Computed values

r2SCAN run on hexagonal LuGaO2 [P63mc] finished: magnetic moment per atom = 0.00 μB per atom
PBE run on monoclinic Ca2Sc3Ge2Si2 [P21/c] finished: magnetic moment per atom = 0.07 μB per atom
r2SCAN run on LiYZr2O6 [Pca21] finished: magnetic moment per atom = 0.00 μB per atom
r²SCAN+rVV10 run on orthorhombic Y7Te8I5 [Imm2] finished: magnetic moment per atom = 0.00 μB per atom
PBE+U run on orthorhombic LiCoMnO4 [Imma] finished: magnetic moment per atom = 0.00 μB per atom
r²SCAN+U run on tetragonal Rb2CoF5 [P4/mmm] finished: magnetic moment per atom = 0.00 μB per atom
r²SCAN+rVV10 run on orthorhombic ordered MnSe0.5S0.5 [Pmmn] finished: magnetic moment per atom = 0.00 μB per atom
r²SCAN+rVV10 run on Sr2IrH5 [I4mm] finished: magnetic moment per atom = 0.00 μB per atom
r2SCAN run on La2ZnRhO6 [P21/c] (remark: the magnetic order is undecided) finished: magnetic moment per atom = 0.10 μB per atom
r2SCAN run on monoclinic Al3PSe3 [Pm] finished: magnetic moment per atom = 0.00 μB per atom
r2SCAN run on TiMnPt [P4/nmm] (remark: the magnetic order is undecided) finished: magnetic moment per atom = 0.15 μB per atom
r2SCAN run on triclinic Fe3Br2Cl6 [P1] finished: magnetic moment per atom = 0.55 μB per atom
r²SCAN+rVV10 run on Na2LiBi [P63/mmc] finished: magnetic moment per atom = 0.00 μB per atom
r²SCAN+U run on monoclinic K6Co4O11 [C2/m] finished: magnetic moment per atom = 0.00 μB per atom
r²SCAN+rVV10 run on orthorhombic La(CO3)(OH) [Imm2] finished: magnetic moment per atom = 0.00 μB per atom
HSEsol run on tetragonal SrCu2As2 [I4/mmm] finished: magnetic moment per atom = 0.00 μB per atom
r2SCAN run on fluorite-type ScH2 [Fm-3m] finished: magnetic moment per atom = 0.00 μB per atom
r2SCAN run on monoclinic RbInAl2 [C2] finished: magnetic moment per atom = 0.00 μB per atom
r2SCAN run on cubic CsPt2O6 [Fd-3m] (remark: the magnetic order is undecided) finished: magnetic moment per atom = 0.33 μB per atom
r²SCAN+rVV10 run on orthorhombic BaThBr6 [Pmma] finished: magnetic moment per atom = 0.00 μB per atom
r2SCAN run on Ba2Cr3CoAs4 [C2/m] finished: magnetic moment per atom = 0.90 μB per atom
r2SCAN run on hexagonal CsCoO3 [P63/mmc] finished: magnetic moment per atom = 0.40 μB per atom
r2SCAN run on rhombohedral Th2Fe7 [R-3m] finished: magnetic moment per atom = 1.73 μB per atom [measured: Th2Fe7 (Ce2Ni7 type, P63/mmc): saturation moment per atom 1.07 μB (0 K)]
r2SCAN run on orthorhombic LaLu2BiO6 [Pmn21] finished: magnetic moment per atom = 0.00 μB per atom
HSE06 run on orthorhombic BeCr2S4 [Pnma] finished: magnetic moment per atom = 0.86 μB per atom
r2SCAN run on tetragonal Y2Au2Sn [P4/mbm] finished: magnetic moment per atom = 0.00 μB per atom
PBE run on tetragonal Re2MnB2 [P4/mbm] finished: magnetic moment per atom = 0.00 μB per atom
r2SCAN run on tetragonal Rb2Mn6CuP5 [I4mm] finished: magnetic moment per atom = 0.00 μB per atom
PBEsol run on Rb3(OH)3·2H2O [Pm] finished: magnetic moment per atom = 0.00 μB per atom
r²SCAN+U run on Fe3V5O12 [P1] finished: magnetic moment per atom = 0.00 μB per atom
r2SCAN run on tetragonal LuCuSe2 [I-42d] finished: magnetic moment per atom = 0.00 μB per atom
r²SCAN+rVV10 run on rhombohedral Rb2Ge2O3 [R-3m] finished: magnetic moment per atom = 0.00 μB per atom